Calculated properties

| compound | symmetry | functional | result |
|---|---|---|---|
| FeRh₇ | P4₃32 | r2SCAN | net magnetization 0.0 μ_B/atom |
| C₂Nb₃(01-18) surface | R-3m | r2SCAN | surface energy γ 2.3 J/m^2 |
| spinel cadmium aluminum selenide | - | the study of doping limits (r²SCAN+rVV10, against HSE06's band edges) | n-type Fermi-level limit below E_C 0.17 eV; E_F − E_V at the p-type doping limit 0.94 eV; lesser of the p-type doping limit above E_V and the n-type doping limit below E_C 0.17 eV |
| K2Pt(IO3)6 | R-3 | r2SCAN | ΔE_f -0.6 eV atom⁻¹ |
| BiBO₃ (bismuth orthoborate) | P2₁/c | G0W0@r²SCAN (with r²SCAN's spin-orbit coupling added) | theoretical minimum direct band gap (G0W0+SOC) 4.77 eV; theoretical minimum direct gap minus fundamental gap from G0W0 with spin-orbit coupling 0.10 eV |
| Sc5Co2 | C2/c | r2SCAN | cell volume per atom 20 Å3/atom |
| Be₂Pt₃ | P-3m1 | r2SCAN | cell volume per atom 13 Å3/atom |
| Ta₃Te₄ | P6₃/m | r²SCAN+rVV10 | bulk modulus B 70 GPa |